{"formula": "AgCu2Ir3Sc6", "sg": "Immm, #71", "xc": "r²SCAN", "mean Ag–neighbor distance (8 nearest neighbors) [angstrom]": 2.850}
{"formula": "Ca3Mg4Ag2La3", "sg": "Imm2", "xc": "PBEsol", "mean Ag–neighbor distance (8 nearest neighbors) [angstrom]": 3.286}
{"formula": "AgZnCa3Ba", "sg": "Imm2, #44", "xc": "r²SCAN", "mean Ag–neighbor distance (8 nearest neighbors) [angstrom]": 3.263}